DFT results

Compound; Space group; Case; Functional; Remark; Result
h-BN; P63/mmc; Be on B's site next to C on N's site, at the measured lattice, charge +1, spin 1/2, about Cs symmetry, nucleus: C with 2 B at 1.53 Å and 1 Be at 1.75 Å, part of the defect, 2.59 Å from the atom with the most spin; DFT-HSE06; -; "smallest-magnitude principal value of the ¹³C hyperfine tensor 30.8 MHz; ¹³C hyperfine tensor eigenvalue with the second-largest absolute value -48.3 MHz; largest-magnitude principal value of the ¹³C hyperfine tensor 83.8 MHz; part of the ¹³C hyperfine constant a_iso due to core-electron spin polarization 6.98 MHz"
Si(100)-(2×1), with one Cl on each dimer atom; -; "etch step (*Si)2(*SiCl)CCl + HCl(g) → (*Si)2CHCl + *SiCl2 (HCl breaking the C-Si dimer bond; C in place of the reacting Si atom), 1.18 nm² cell"; HSE06-D3(BJ)//r²SCAN+rVV10; its k-points omit Γ, so the gap may be too wide; "theoretical pre-reaction bandgap of the thin slab with surface states 1.91 eV; highest occupied orbital energy of the initial slab on the absolute vacuum scale -6.53 eV; LUMO level of the slab before the etch step (E_vac = 0) -4.62 eV; theoretical E_g of the thin slab at the TS, surface states included 1.45 eV; theoretical post-reaction thin-slab bandgap (products adsorbed, surface states included) 2.02 eV"
Ge(111), with one H on each top Ge atom; -; etch step (*Ge)GeHCl2 → *GeH + GeCl2(g) (GeCl2 leaving), 1.25 nm² cell; HSE06-D3(BJ)//r²SCAN+rVV10; r2SCAN+rVV10 missed its lab check on desorption; reaction energy for infinitely separated products 1.33 eV
beta-gallium oxide; C2/m, no. 12; Hf-O pair (Hf_Ga–O_i), charge +1, Ga position with CN 6 and d(Ga–O) = 1.94–2.07 Å, plus O position with CN 3 and d(O–Ga) = 1.84–1.94 Å; DFT-r2SCAN; such values missed their lab check, which had only other elements; "Ga 2p binding energy shift relative to defect-free bulk in the initial-state approximation (single atom 2.6 Å from the defect centre) 0.74 eV; Ga 2p binding energy shift relative to defect-free bulk in the initial-state approximation (single atom 2.8 Å from the defect centre) 0.37 eV; Ga 2p binding energy shift relative to defect-free bulk in the initial-state approximation (single atom 3.0 Å from the defect centre) 0.53 eV; Ga 2p binding energy shift relative to defect-free bulk in the initial-state approximation (single atom 3.9 Å from the defect centre) 0.30 eV"
OH adsorbed on the (111) face of rhodium with an existing adlayer of 1.3 acac/nm²; -; 1.57 nm² cell, acac: acetylacetonate; r²SCAN+rVV10//rev-vdW-DF2; "the same calculation in rev-vdW-DF2 missed its lab check on clean surfaces; the slab's lower magnetic state isn't used"; formation energy referenced to gas-phase H2O and H2 -0.28 eV
low-density non-crystalline InGaZnO4 (mass density 5.24 g/cm³); -; "In atom (neighbours O at 2.14, 2.15, 2.21, 2.21, 2.30 and 2.40 Å; nearest metal Ga at 3.14 Å; 4.56 Å from the defect) at an O vacancy holding one H (charge 0; as H on metal; the missing O was bonded to 2 Ga and 1 Zn; nearest metals Zn at 1.8 Å, Ga at 2.0 Å, Ga at 2.8 Å, Ga at 3.7 Å and Ga at 4.0 Å)"; HSE06 on r²SCAN geometries; "not checked against measurements; a learned potential made the glass; this method's Ga and In couplings were 30 to 70% too small in two measured radicals; the isotropic part lacks core polarization; this form is never the stable one in HSE06"; "A_iso(¹¹⁵In) 99.0 MHz; smallest-magnitude principal value of the ¹¹⁵In hyperfine tensor 96.0 MHz; principal ¹¹⁵In hyperfine coupling constant of intermediate magnitude 97.0 MHz; largest-magnitude principal value of the ¹¹⁵In hyperfine tensor 104 MHz"
aqueous oxidation of the Si-P bond of SiH2(OH)-PH2 (a cluster model of phosphorus-doped silicon) by H2SO5; -; 3 extra waters included explicitly, relative to the preassociated etchant at 1 M, multistep oxidation path; ωB97M-V/SMD//B3LYP-D4; "this method missed its lab check; B3LYP-D4 and ωB97M-V disagree, so the saddle may be misplaced"; "ΔG‡(25 °C, largest rise from reactants or any earlier minimum) 88.7 kJ/mol; log10 k (Eyring, per bond, k in s⁻¹, 25 °C, 1 M preassociated etchant) -2.8"
zero-bias junction of FE Hf0.5Zr0.5O2(001) (Pca2_1) with Ti-terminated TiN(111) on both sides; -; 8 cation planes thick, ordered alloy, rock-salt TiN strained to fit the film, abrupt single-domain model, polarization counted from cubic fluorite, with W in place of the metal of the electrode's first plane at its top interface, polarized toward the top interface, planes counted from the interface that the polarization points away from; r²SCAN+rVV10; not checked against measurements; "mean cation Bader charge q_Bader in cation plane 7 2.67 e; mean cation Bader charge q_Bader in cation plane 8 2.31 e"
wurtzite GaN doped with 33.3% Nd on the cation sites; -; unstressed, disorder represented by a single Ga32Nd16N48 quasirandom cell; DFT-r2SCAN; not checked against measurements; thickness coupling coefficient kt² 4.0 %
CF2/α-cristobalite SiO2(101) with 4.9 Si–H nm⁻²; -; coverage 0.61 per nm², reacted: CHF2 (with H from the surface, on Si); ωB97M-V//r²SCAN+rVV10; "not checked against measurements; other products may be lower"; reactive adsorption energy E_ads vs. gas-phase adsorbate (more negative = stronger binding) -2.54 eV
reaction H2* → 2 H* on Ru(10-15) precovered with 1.2 cymene per nm²; -; 1.69 nm² cell, cymene: p-cymene; optB88-vdW//rev-vdW-DF2; "the same calculation in rev-vdW-DF2 missed its lab check on clean surfaces' barriers; an adsorbed state may be short-lived; it may split as it lands"; activation barrier relative to the adsorbed reactant 0.01 eV
reaction HfCp2Cl* → HfCp2* + Cl* on Si-terminated HfSi(210) (axes b < c < a); -; -; optB88-vdW//rev-vdW-DF2; this method puts whole depositions too far uphill; reaction energy at infinite separation of the adsorbed species 0.74 eV